| compound | symmetry | system | method | strain energy E$_{s}$ [meV per atom] | average in-plane stress (tensile positive) [GPa] |
|---|---|---|---|---|---|
| monoclinic W$_{5}$Mo$_{7}$ | P2/m, no. 10 | -2% biaxial strain in the (001) plane | PET-OMat-S (machine-learned potential) | 18.61 | -9.523 |